Calculated properties

Q: What does r²SCAN+rVV10 give for aminated monoclinic HfO2(001), with 3.8 bridging NH2 and 3.8 bridging OH per nm², after replacing 3.8 NH2 per nm² by Cl (1.05 nm² cell) (remark: the starting surface has a lower form)?
A: The mean Bader charge before the modification (surface Hf bonded to 1 Cl of the added atoms) is 2.66 e, the mean Bader charge after the modification (surface Hf bonded to 1 Cl of the added atoms) is 2.67 e, the mean length of the intact back bonds to O before the modification (surface Hf bonded to 1 Cl of the added atoms) is 2.086 Å and the mean length of the intact back bonds to O after the modification (surface Hf bonded to 1 Cl of the added atoms) is 2.099 Å.

Q: What does r²SCAN+rVV10 give for N-covered Cu(111) at a coverage of 18.2 N atoms/nm², starting from the clean surface (0.66 nm² cell) (remark: a rebuilt layer, which a real surface needn't reach)?
A: The mean Bader charge before the modification (surface Cu bonded to 2 N of the added atoms) is 0.00 e, the mean Bader charge after the modification (surface Cu bonded to 2 N of the added atoms) is 0.50 e, the mean length of the intact back bonds to Cu before the modification (surface Cu bonded to 2 N of the added atoms) is 2.514 Å and the mean length of the intact back bonds to Cu after the modification (surface Cu bonded to 2 N of the added atoms) is 2.676 Å.

Task: estimate the r²SCAN+rVV10 result for initially clean InP(110) with 8.2 adsorbed HCl molecules per nm² (1.47 nm² cell) (remark: a rebuilt layer, which a real surface needn't reach).
Answer: mean Bader charge before the modification (surface In bonded to 1 Cl of the added atoms) 0.93 e, mean Bader charge after the modification (surface In bonded to 1 Cl of the added atoms) 1.09 e, mean length of the intact back bonds to P before the modification (surface In bonded to 1 Cl of the added atoms) 2.563 Å and mean length of the intact back bonds to P after the modification (surface In bonded to 1 Cl of the added atoms) 2.526 Å

Q: What does r²SCAN+rVV10 give for hydroxylated anatase TiO2 (001) surface, terminal OH density 4.7 nm⁻², following replacement of 4.7 OH nm⁻² by Cl (1.28 nm² cell)?
A: The mean Bader charge before the modification (surface Ti bonded to 1 Cl of the added atoms) is 2.31 e, the mean Bader charge after the modification (surface Ti bonded to 1 Cl of the added atoms) is 2.27 e, the mean length of the intact back bonds to O before the modification (surface Ti bonded to 1 Cl of the added atoms) is 1.925 Å and the mean length of the intact back bonds to O after the modification (surface Ti bonded to 1 Cl of the added atoms) is 1.932 Å.

Q: What does r²SCAN+rVV10 give for a rearranged model of F-containing a-SiO2 with HF adsorbed at an areal density of 5.5 nm⁻² (1.45 nm² cell) (remark: a rebuilt layer, which a real surface needn't reach; one patch of a glass that a learned potential made)?
A: The mean Bader charge before the modification (surface Si bonded to 1 F of the added atoms) is 3.37 e, the mean Bader charge after the modification (surface Si bonded to 1 F of the added atoms) is 3.38 e, the mean length of the intact back bonds to O before the modification (surface Si bonded to 1 F of the added atoms) is 1.612 Å and the mean length of the intact back bonds to O after the modification (surface Si bonded to 1 F of the added atoms) is 1.599 Å.

Q: What does r²SCAN+rVV10 give for O-covered Al(110) at a coverage of 6.7 O atoms/nm², starting from the clean surface (0.90 nm² cell) (remark: a rebuilt layer, which a real surface needn't reach)?
A: The mean Bader charge before the modification (surface Al bonded to 1 O of the added atoms) is -0.04 e, the mean Bader charge after the modification (surface Al bonded to 1 O of the added atoms) is 0.65 e, the mean length of the intact back bonds to Al before the modification (surface Al bonded to 1 O of the added atoms) is 2.797 Å and the mean length of the intact back bonds to Al after the modification (surface Al bonded to 1 O of the added atoms) is 2.916 Å.

Q: What does r²SCAN+rVV10 give for HF-adsorbed β-Si3N4(10-10) (2.3 molecules/nm², initially bare) (1.32 nm² cell) (remark: a rebuilt layer, which a real surface needn't reach)?
A: The mean Bader charge before the modification (surface N bonded to 1 H of the added atoms) is -2.28 e, the mean Bader charge after the modification (surface N bonded to 1 H of the added atoms) is -2.03 e, the mean length of the intact back bonds to Si before the modification (surface N bonded to 1 H of the added atoms) is 1.614 Å and the mean length of the intact back bonds to Si after the modification (surface N bonded to 1 H of the added atoms) is 1.692 Å.

Q: What does r²SCAN+rVV10 give for the clean p(2×2)-reconstructed Si(100) surface with asymmetric (buckled) dimers after uptake of 3.4 Cl atoms/nm² (1.18 nm² cell)?
A: The mean Bader charge before the modification (surface Si bonded to 1 Cl of the added atoms) is -0.01 e, the mean Bader charge after the modification (surface Si bonded to 1 Cl of the added atoms) is 0.72 e, the mean length of the intact back bonds to Si before the modification (surface Si bonded to 1 Cl of the added atoms) is 2.352 Å and the mean length of the intact back bonds to Si after the modification (surface Si bonded to 1 Cl of the added atoms) is 2.374 Å.

Q: What does r²SCAN+rVV10 give for Ru(0001), with a quarter layer of O in hcp hollows (2×2), after adsorbing 4.0 Cl per nm² (1.01 nm² cell) (remark: a rebuilt layer, which a real surface needn't reach)?
A: The mean Bader charge before the modification (surface Ru bonded to 1 Cl of the added atoms) is 0.20 e, the mean Bader charge after the modification (surface Ru bonded to 1 Cl of the added atoms) is 0.25 e, the mean length of the intact back bonds to O, Ru before the modification (surface Ru bonded to 1 Cl of the added atoms) is 2.633 Å and the mean length of the intact back bonds to O, Ru after the modification (surface Ru bonded to 1 Cl of the added atoms) is 2.623 Å.

Task: estimate the r²SCAN+rVV10 result for hydroxylated wz-ZnO(0001) with a bridging OH density of 5.6 nm⁻², after HF adsorption to 7.4 nm⁻² (1.08 nm² cell) (remark: a rebuilt layer, which a real surface needn't reach; the polar slab has an unscreened field).
Answer: mean Bader charge before the modification (surface O bonded to 1 H of the added atoms) -1.25 e, mean Bader charge after the modification (surface O bonded to 1 H of the added atoms) -1.27 e, mean length of the intact back bonds to Zn before the modification (surface O bonded to 1 H of the added atoms) 2.122 Å and mean length of the intact back bonds to Zn after the modification (surface O bonded to 1 H of the added atoms) 2.098 Å

Q: What does r²SCAN+rVV10 give for Cl-covered W(110) at a coverage of 1.2 Cl atoms/nm², starting from the clean surface (0.85 nm² cell)?
A: The mean Bader charge before the modification (surface W bonded to 1 Cl of the added atoms) is -0.07 e, the mean Bader charge after the modification (surface W bonded to 1 Cl of the added atoms) is 0.11 e, the mean length of the intact back bonds to W before the modification (surface W bonded to 1 Cl of the added atoms) is 2.718 Å and the mean length of the intact back bonds to W after the modification (surface W bonded to 1 Cl of the added atoms) is 2.741 Å.

Q: What does r²SCAN+rVV10 give for a rearranged form of bare β-Ga2O3(010), after replacing 2.9 O per nm² by S (1.37 nm² cell)?
A: The mean Bader charge before the modification (surface Ga bonded to 1 S of the added atoms) is 1.95 e, the mean Bader charge after the modification (surface Ga bonded to 1 S of the added atoms) is 1.78 e, the mean length of the intact back bonds to O before the modification (surface Ga bonded to 1 S of the added atoms) is 2.022 Å and the mean length of the intact back bonds to O after the modification (surface Ga bonded to 1 S of the added atoms) is 2.012 Å.

Q: What does r²SCAN+rVV10 give for the half-monolayer (2×1)-O structure on Mo(110), with O in threefold-coordinated hollows, after adsorbing F at an areal density of 3.6 × 10¹⁴ cm⁻² (1.12 nm² cell)?
A: The mean Bader charge before the modification (surface Mo bonded to 1 F of the added atoms) is 0.45 e, the mean Bader charge after the modification (surface Mo bonded to 1 F of the added atoms) is 0.66 e, the mean length of the intact back bonds to Mo, O before the modification (surface Mo bonded to 1 F of the added atoms) is 2.593 Å and the mean length of the intact back bonds to Mo, O after the modification (surface Mo bonded to 1 F of the added atoms) is 2.598 Å.

Task: estimate the r²SCAN+rVV10 result for initially clean amorphous InGaZnO4 with 6.9 adsorbed H atoms per nm² (1.16 nm² cell) (remark: a rebuilt layer, which a real surface needn't reach; one patch of a glass that a learned potential made).
Answer: mean Bader charge before the modification (surface Ga bonded to 1 H of the added atoms) 1.93 e, mean Bader charge after the modification (surface Ga bonded to 1 H of the added atoms) 1.67 e, mean length of the intact back bonds to O before the modification (surface Ga bonded to 1 H of the added atoms) 1.880 Å and mean length of the intact back bonds to O after the modification (surface Ga bonded to 1 H of the added atoms) 1.883 Å

Q: What does r²SCAN+rVV10 give for initially clean bixbyite In2O3(111) with 5.1 O atoms per nm² each replaced by 2 Br (1.78 nm² cell) (remark: a rebuilt layer, which a real surface needn't reach)?
A: The mean Bader charge before the modification (surface In bonded to 1 Br of the added atoms) is 1.92 e, the mean Bader charge after the modification (surface In bonded to 1 Br of the added atoms) is 1.90 e, the mean length of the intact back bonds to O before the modification (surface In bonded to 1 Br of the added atoms) is 2.177 Å and the mean length of the intact back bonds to O after the modification (surface In bonded to 1 Br of the added atoms) is 2.167 Å.

Task: estimate the r²SCAN+rVV10 result for initially bare AlN(10-10), after replacing 1.1 N per nm² by 3 Cl each (0.93 nm² cell).
Answer: mean Bader charge before the modification (surface Al bonded to 1 Cl of the added atoms) 2.47 e, mean Bader charge after the modification (surface Al bonded to 1 Cl of the added atoms) 2.49 e, mean length of the intact back bonds to N before the modification (surface Al bonded to 1 Cl of the added atoms) 1.861 Å and mean length of the intact back bonds to N after the modification (surface Al bonded to 1 Cl of the added atoms) 1.877 Å

Task: estimate the r²SCAN+rVV10 result for a rearranged form of amorphous Al2O3 with F, after replacing 0.9 O per nm² by 2 F each (1.11 nm² cell) (remark: one patch of a glass that a learned potential made).
Answer: mean Bader charge before the modification (surface Al bonded to 1 F of the added atoms) 2.59 e, mean Bader charge after the modification (surface Al bonded to 1 F of the added atoms) 2.60 e, mean length of the intact back bonds to F, O before the modification (surface Al bonded to 1 F of the added atoms) 1.813 Å and mean length of the intact back bonds to F, O after the modification (surface Al bonded to 1 F of the added atoms) 1.791 Å

Q: What does r²SCAN+rVV10 give for Si0.5Ge0.5(100)-(2×1), one H on each dimer atom, with 4.9 H nm⁻² subsequently substituted by Cl (1.23 nm² cell) (remark: one random arrangement of the alloy)?
A: The mean Bader charge before the modification (surface Si bonded to 1 Cl of the added atoms) is 0.86 e, the mean Bader charge after the modification (surface Si bonded to 1 Cl of the added atoms) is 0.90 e, the mean length of the intact back bonds to Ge, Si before the modification (surface Si bonded to 1 Cl of the added atoms) is 2.398 Å and the mean length of the intact back bonds to Ge, Si after the modification (surface Si bonded to 1 Cl of the added atoms) is 2.401 Å.

Task: estimate the r²SCAN+rVV10 result for O adsorbed on clean TiN(100), coverage 22.4 nm⁻² (0.71 nm² cell) (remark: a rebuilt layer, which a real surface needn't reach; the slab may be too thin).
Answer: mean Bader charge before the modification (lifted surface Ti bonded to 4 O of the added atoms) 1.84 e and mean Bader charge after the modification (lifted surface Ti bonded to 4 O of the added atoms) 2.22 e

Q: What does r²SCAN+rVV10 give for Ir(111), with a quarter layer of O in fcc hollows (2×2), after adsorbing 15.7 Cl per nm² (1.02 nm² cell) (remark: a rebuilt layer, which a real surface needn't reach)?
A: The mean Bader charge before the modification (surface Ir bonded to 1 Cl of the added atoms) is 0.15 e, the mean Bader charge after the modification (surface Ir bonded to 1 Cl of the added atoms) is 0.26 e, the mean length of the intact back bonds to Ir, O before the modification (surface Ir bonded to 1 Cl of the added atoms) is 2.690 Å and the mean length of the intact back bonds to Ir, O after the modification (surface Ir bonded to 1 Cl of the added atoms) is 2.673 Å.

Q: What does r²SCAN+rVV10 give for N adsorbed on clean RuAl(110), coverage 1.0 nm⁻² (1.00 nm² cell) (remark: r2SCAN+rVV10's magnetism here may be an artefact)?
A: The mean Bader charge before the modification (surface Ru bonded to 1 N of the added atoms) is -1.83 e, the mean Bader charge after the modification (surface Ru bonded to 1 N of the added atoms) is -1.03 e, the mean length of the intact back bonds to Al before the modification (surface Ru bonded to 1 N of the added atoms) is 2.577 Å and the mean length of the intact back bonds to Al after the modification (surface Ru bonded to 1 N of the added atoms) is 2.644 Å.

Task: estimate the r²SCAN+rVV10 result for the fluorinated (110) face of rutile-phase SnO2 carrying 4.7 terminal and 4.7 bridging fluorine atoms per square nanometer, after exchange of 3.1 oxygen atoms per square nanometer for 2 F apiece (1.29 nm² cell) (remark: a rebuilt layer, which a real surface needn't reach; sensitive to the slab's thickness).
Answer: mean Bader charge before the modification (lifted surface Sn bonded to 4 F of the added atoms) 2.68 e and mean Bader charge after the modification (lifted surface Sn bonded to 4 F of the added atoms) 2.80 e

Task: estimate the r²SCAN+rVV10 result for I-covered Pt(111) at a coverage of 5.0 I atoms/nm², starting from the clean surface (0.80 nm² cell) (remark: r2SCAN+rVV10's magnetism here may be an artefact).
Answer: mean Bader charge before the modification (surface Pt bonded to 1 I of the added atoms) -0.05 e, mean Bader charge after the modification (surface Pt bonded to 1 I of the added atoms) -0.03 e, mean length of the intact back bonds to Pt before the modification (surface Pt bonded to 1 I of the added atoms) 2.782 Å and mean length of the intact back bonds to Pt after the modification (surface Pt bonded to 1 I of the added atoms) 2.781 Å

Q: What does r²SCAN+rVV10 give for GaN(0001) with 75% of the surface Ga atoms terminated by OH and 25% by H2O, after adsorption of 7.6 HF/nm² (1.05 nm² cell) (remark: a rebuilt layer, which a real surface needn't reach; the polar slab has an unscreened field; the starting surface has a lower form)?
A: The mean Bader charge before the modification (surface O bonded to 1 H of the added atoms) is -1.27 e and the mean Bader charge after the modification (surface O bonded to 1 H of the added atoms) is -1.28 e.

Task: estimate the r²SCAN+rVV10 result for a rearranged form of bare C54-TiSi2(001), after adsorbing 15.3 Cl per nm² (1.57 nm² cell) (remark: a rebuilt layer, which a real surface needn't reach).
Answer: mean Bader charge before the modification (lifted surface Si bonded to 3 Cl of the added atoms) -0.49 e and mean Bader charge after the modification (lifted surface Si bonded to 3 Cl of the added atoms) 2.10 e

Q: What does r²SCAN+rVV10 give for the La2O3 (0001) facet (hexagonal phase, hydroxylated with OH, rearranged) after an areal HCl uptake of 5.0 nm⁻² (1.20 nm² cell) (remark: a rebuilt layer, which a real surface needn't reach)?
A: The mean Bader charge before the modification (surface O bonded to 1 H of the added atoms) is -1.38 e, the mean Bader charge after the modification (surface O bonded to 1 H of the added atoms) is -1.35 e, the mean length of the intact back bonds to La before the modification (surface O bonded to 1 H of the added atoms) is 2.507 Å and the mean length of the intact back bonds to La after the modification (surface O bonded to 1 H of the added atoms) is 2.640 Å.

Task: estimate the r²SCAN+rVV10 result for initially bare NiAl(110), after adsorbing 8.7 I per nm² (0.92 nm² cell) (remark: a rebuilt layer, which a real surface needn't reach).
Answer: mean Bader charge before the modification (surface Ni bonded to 1 I of the added atoms) -1.81 e, mean Bader charge after the modification (surface Ni bonded to 1 I of the added atoms) -1.49 e, mean length of the intact back bonds to Al before the modification (surface Ni bonded to 1 I of the added atoms) 2.445 Å and mean length of the intact back bonds to Al after the modification (surface Ni bonded to 1 I of the added atoms) 2.446 Å